Simulation summary

| Compound | Case | Theory | Remark | Quadrupole coupling C_Q of ¹¹⁵In [MHz] |
|---|---|---|---|---|
| amorphous InGaZnO4 (cooled at 270 K/ps) | In atom (bonded to 5 O at 2.14 to 2.20 Å), defect-free, quenched sample 2 | r2SCAN with semicore states | such values missed their lab check, which had only other elements; a learned potential made the glass | 336 |